Simulation summary

According to DFT-LDA, Pt3CoMg4Sb4 (space group P-43m) (remark: doubtful: it includes the strain energy of another functional's geometry) has an E_mix (ref. MgCoSb and MgPtSb, both F-43m) of -6.826 meV/atom.